Simulation summary

At the DFT (r2SCAN) level, AgSrTeF in P4/nmm, #129 shows a frequency of the most intense Raman mode of 72 1/cm, a strongest Raman peak area as % of total spectral area of 31, a scattering efficiency per unit path length and solid angle of the strongest Raman peak of 450 ×10⁻⁹ per cm per sr, a Raman efficiency summed over all modes of 1500 ×10⁻⁹ per cm per sr and a mean optical dielectric constant of 5.67.
According to DFT (r2SCAN), SnZn2GeN4 in I-4, #82 (300 K) has a median mean free path of heat-carrying phonons of 270 nm, a median heat-carrier speed of 3.7 km s⁻¹ and a median τph (heat carriers) of 70 ps.